formula, case, method, remark, result
a-InGaZnO4 (cooling rate 3 K/ps), "O atom (neighbours Ga at 1.90 Å (which has 4 O), Zn at 1.99 Å (4 O), Zn at 2.19 Å (5 O), In at 2.25 Å (6 O)), non-defective cell, melt-quench realization 2, spectrum broadened by 1 eV, photon energies calibrated using the experimental ZnO peak", r2SCAN with a full core hole, such values missed their lab check; a learned potential made the glass, O K-edge XANES onset energy at σ = 0.25 Mb 532.32 eV; normalized first moment of the O K-edge XAS spectrum over 528–548 eV 538.15 eV; energy of the 1st of 2 peaks in the oxygen K-edge X-ray absorption spectrum 534.0 eV; position of the 2nd of 2 oxygen K-edge absorption peaks 536.7 eV
amorphous oxide with a metal composition of In:Ga:Zn = 10:1:1, "O atom (neighbours In at 2.06 Å (which has 5 O), In at 2.08 Å (6 O), In at 2.13 Å (5 O)), non-defective cell, melt-quench realization 1, spectrum broadened by 1 eV, photon energies calibrated using the experimental ZnO peak", r2SCAN with half a core hole, such values missed their lab check; a learned potential made the glass, O K-edge XANES onset energy at σ = 0.25 Mb 531.34 eV; normalized first moment of the O K-edge XAS spectrum over 528–548 eV 538.72 eV; energy of the 1st of 3 peaks in the oxygen K-edge X-ray absorption spectrum 533.4 eV; position of the 2nd of 3 oxygen K-edge absorption peaks 538.5 eV; O K-edge XANES peak position (peak 3 of 3) 543.7 eV
amorphous In-Zn oxide (In:Zn = 1:1), "O atom (neighbours Zn at 1.91 Å (which has 4 O), Zn at 2.02 Å (5 O), Zn at 2.06 Å (4 O), In at 2.23 Å (6 O)), defect-free, quenched sample 4, 1 eV broadening, energy scale calibrated to ZnO's measured peak", r2SCAN with a full core hole, such values missed their lab check; a learned potential made the glass, O K-edge XANES onset energy at σ = 0.25 Mb 531.73 eV; normalized first moment of the O K-edge XAS spectrum over 528–548 eV 538.51 eV; energy of the 1st of 2 peaks in the oxygen K-edge X-ray absorption spectrum 534.7 eV; position of the 2nd of 2 oxygen K-edge absorption peaks 543.8 eV
amorphous In-Ga oxide (In:Ga = 3:1), "O atom (neighbours In at 2.14 Å (which has 6 O), In at 2.20 Å (5 O), In at 2.23 Å (5 O), In at 2.31 Å (5 O)), defect-free, quenched sample 3, 1 eV broadening, energy scale calibrated to ZnO's measured peak", LAK with a full core hole on r2SCAN geometries, such values missed their lab check; a learned potential made the glass, O K-edge XANES onset energy at σ = 0.25 Mb 531.35 eV; normalized first moment of the O K-edge XAS spectrum over 528–548 eV 538.05 eV; energy of the 1st of 4 peaks in the oxygen K-edge X-ray absorption spectrum 532.9 eV; position of the 2nd of 4 oxygen K-edge absorption peaks 538.5 eV; O K-edge XANES peak position (peak 3 of 4) 541.2 eV; photon energy of the 4th of 4 absorption maxima at the oxygen K edge 544.4 eV
amorphous oxide with a metal composition of In:Ga:Zn = 1:1:2, "O atom (neighbours Ga at 1.85 Å (which has 4 O), In at 2.08 Å (5 O), In at 2.19 Å (4 O); 3.57 Å from the defect) at an O vacancy (charge 0; the missing O was bonded to 1 In, 1 Ga and 2 Zn; nearest metals Zn at 1.6 Å, In at 1.9 Å, Zn at 2.3 Å, Ga at 2.5 Å and Zn at 3.2 Å), 1 eV smearing, energy calibration from the experimental ZnO peak position", r2SCAN with half a core hole, such values missed their lab check; a learned potential made the glass; it may ionize in a larger cell; includes a lasting rearrangement of the glass, O K-edge XANES onset energy at σ = 0.25 Mb 531.60 eV; normalized first moment of the O K-edge XAS spectrum over 528–548 eV 538.35 eV; energy of the 1st of 3 peaks in the oxygen K-edge X-ray absorption spectrum 534.0 eV; position of the 2nd of 3 oxygen K-edge absorption peaks 537.2 eV; O K-edge XANES peak position (peak 3 of 3) 543.7 eV
amorphous oxide with a metal composition of In:Ga:Zn = 5:1:3, "O atom (neighbours Zn at 1.88 Å (which has 4 O), Ga at 1.90 Å (4 O), Zn at 1.96 Å (4 O), Zn at 2.04 Å (4 O)), non-defective cell, melt-quench realization 2, spectrum broadened by 1 eV, photon energies calibrated using the experimental ZnO peak", LAK with a full core hole on r2SCAN geometries, such values missed their lab check; a learned potential made the glass, O K-edge XANES onset energy at σ = 0.25 Mb 533.01 eV; normalized first moment of the O K-edge XAS spectrum over 528–548 eV 538.84 eV; energy of the 1st of 3 peaks in the oxygen K-edge X-ray absorption spectrum 535.5 eV; position of the 2nd of 3 oxygen K-edge absorption peaks 541.4 eV; O K-edge XANES peak position (peak 3 of 3) 545.2 eV
amorphous In-Zn-O with In:Zn = 1:3, "O atom (of a hydroxyl; neighbours Zn at 1.98 Å (which has 4 O), Zn at 2.09 Å (4 O), Zn at 2.13 Å (5 O); H at 1.026 Å; 1.03 Å from the defect) at interstitial H (charge +1; as a hydroxyl; nearest metals Zn at 2.3 Å, Zn at 2.3 Å, Zn at 2.5 Å, Zn at 2.5 Å and In at 2.6 Å), 1 eV smearing, energy calibration from the experimental ZnO peak position", r2SCAN with half a core hole, such values missed their lab check; a learned potential made the glass, O K-edge XANES onset energy at σ = 0.25 Mb 533.58 eV; normalized first moment of the O K-edge XAS spectrum over 528–548 eV 539.98 eV; energy of the 1st of 2 peaks in the oxygen K-edge X-ray absorption spectrum 540.6 eV; position of the 2nd of 2 oxygen K-edge absorption peaks 545.9 eV
amorphous oxide with a metal composition of In:Ga:Zn = 5:1:6, "O atom (neighbours In at 2.13 Å (which has 6 O), In at 2.20 Å (6 O), In at 2.25 Å (6 O), In at 2.30 Å (6 O)), defect-free quenched model 3 in its rearranged, lower-energy state, convolved with a 1 eV broadening function, energy axis calibrated on the observed ZnO peak", r2SCAN with half a core hole, such values missed their lab check; a learned potential made the glass, O K-edge XANES onset energy at σ = 0.25 Mb 531.49 eV; normalized first moment of the O K-edge XAS spectrum over 528–548 eV 538.00 eV; energy of the 1st of 3 peaks in the oxygen K-edge X-ray absorption spectrum 533.0 eV; position of the 2nd of 3 oxygen K-edge absorption peaks 535.3 eV; O K-edge XANES peak position (peak 3 of 3) 537.7 eV
amorphous oxide with a metal composition of In:Ga:Zn = 1:1:4, "O atom (neighbours Zn at 1.90 Å (which has 4 O), Zn at 1.95 Å (4 O), Zn at 2.03 Å (4 O), Zn at 2.07 Å (4 O)), non-defective cell, melt-quench realization 2, spectrum broadened by 1 eV, photon energies calibrated using the experimental ZnO peak", r2SCAN with half a core hole, such values missed their lab check; a learned potential made the glass, O K-edge XANES onset energy at σ = 0.25 Mb 531.96 eV; normalized first moment of the O K-edge XAS spectrum over 528–548 eV 539.25 eV; energy of the 1st of 4 peaks in the oxygen K-edge X-ray absorption spectrum 534.8 eV; position of the 2nd of 4 oxygen K-edge absorption peaks 537.3 eV; O K-edge XANES peak position (peak 3 of 4) 540.4 eV; photon energy of the 4th of 4 absorption maxima at the oxygen K edge 545.1 eV
amorphous oxide with a metal composition of In:Ga:Zn = 2:1:2, "O atom (neighbours Ga at 1.79 Å (which has 4 O), Ga at 1.88 Å (3 O), Zn at 2.03 Å (6 O); 2.68 Å from the defect) at an O vacancy (charge 0; the missing O was bonded to 1 In and 2 Ga; nearest metals Ga at 1.2 Å, In at 1.9 Å, Ga at 2.1 Å, Ga at 3.3 Å and Zn at 3.4 Å), 1 eV smearing, energy calibration from the experimental ZnO peak position", LAK with a full core hole on r2SCAN geometries, such values missed their lab check; a learned potential made the glass; it may ionize in a larger cell, O K-edge XANES onset energy at σ = 0.25 Mb 532.36 eV; normalized first moment of the O K-edge XAS spectrum over 528–548 eV 538.76 eV; energy of the 1st of 3 peaks in the oxygen K-edge X-ray absorption spectrum 535.4 eV; position of the 2nd of 3 oxygen K-edge absorption peaks 537.5 eV; O K-edge XANES peak position (peak 3 of 3) 543.1 eV
amorphous In2O3, "O atom (neighbours In at 2.09 Å (which has 6 O), In at 2.14 Å (5 O), In at 2.17 Å (6 O), In at 2.20 Å (5 O); 3.01 Å from the defect) at an O vacancy (charge 0; the missing O was bonded to 4 In; nearest metals In at 1.6 Å, In at 1.8 Å, In at 2.2 Å, In at 2.5 Å and In at 3.6 Å), 1 eV broadening, energy scale calibrated to ZnO's measured peak", r2SCAN with a full core hole, such values missed their lab check; a learned potential made the glass, O K-edge XANES onset energy at σ = 0.25 Mb 531.53 eV; normalized first moment of the O K-edge XAS spectrum over 528–548 eV 538.59 eV; energy of the 1st of 3 peaks in the oxygen K-edge X-ray absorption spectrum 533.6 eV; position of the 2nd of 3 oxygen K-edge absorption peaks 538.5 eV; O K-edge XANES peak position (peak 3 of 3) 545.7 eV
amorphous oxide with a metal composition of In:Ga:Zn = 3:1:2, "O atom (neighbours Ga at 1.90 Å (which has 4 O), Zn at 2.03 Å (4 O), Zn at 2.05 Å (4 O), In at 2.32 Å (5 O)), non-defective cell, melt-quench realization 3, spectrum broadened by 1 eV, photon energies calibrated using the experimental ZnO peak", r2SCAN with a full core hole, such values missed their lab check; a learned potential made the glass, O K-edge XANES onset energy at σ = 0.25 Mb 532.38 eV; normalized first moment of the O K-edge XAS spectrum over 528–548 eV 538.17 eV; oxygen K-shell absorption peak energy Ep (only peak) 533.9 eV
amorphous In-Ga-Zn oxide (In:Ga:Zn = 1:2:1), "O atom (neighbours Ga at 1.82 Å (which has 5 O), In at 2.11 Å (6 O), In at 2.16 Å (5 O)), defect-free, quenched sample 1, 1 eV broadening, energy scale calibrated to ZnO's measured peak", r2SCAN with a full core hole, such values missed their lab check; a learned potential made the glass, O K-edge XANES onset energy at σ = 0.25 Mb 531.88 eV; normalized first moment of the O K-edge XAS spectrum over 528–548 eV 538.81 eV; energy of the 1st of 3 peaks in the oxygen K-edge X-ray absorption spectrum 533.2 eV; position of the 2nd of 3 oxygen K-edge absorption peaks 535.8 eV; O K-edge XANES peak position (peak 3 of 3) 545.8 eV
amorphous In-Ga-O with In:Ga = 1:1, "O atom (neighbours Ga at 1.83 Å (which has 4 O), In at 2.05 Å (5 O), In at 2.19 Å (6 O); 2.9 Å from the defect) at an O vacancy (charge 0; the missing O was bonded to 3 In; nearest metals In at 1.7 Å, In at 1.9 Å, In at 2.6 Å, Ga at 3.4 Å and Ga at 3.5 Å), 1 eV smearing, energy calibration from the experimental ZnO peak position", r2SCAN with half a core hole, such values missed their lab check; a learned potential made the glass, O K-edge XANES onset energy at σ = 0.25 Mb 531.23 eV; normalized first moment of the O K-edge XAS spectrum over 528–548 eV 538.90 eV; energy of the 1st of 4 peaks in the oxygen K-edge X-ray absorption spectrum 534.0 eV; position of the 2nd of 4 oxygen K-edge absorption peaks 537.8 eV; O K-edge XANES peak position (peak 3 of 4) 541.7 eV; photon energy of the 4th of 4 absorption maxima at the oxygen K edge 544.6 eV
amorphous oxide with a metal composition of In:Ga:Zn = 3:1:1, "mean spectrum of 8 random O atoms, non-defective cell, melt-quench realization 2, spectrum broadened by 1 eV, photon energies calibrated using the experimental ZnO peak", LAK with a full core hole on r2SCAN geometries, such values missed their lab check; a learned potential made the glass, O K-edge XANES onset energy at σ = 0.25 Mb 531.41 eV; normalized first moment of the O K-edge XAS spectrum over 528–548 eV 538.30 eV; energy of the 1st of 2 peaks in the oxygen K-edge X-ray absorption spectrum 533.6 eV; position of the 2nd of 2 oxygen K-edge absorption peaks 537.3 eV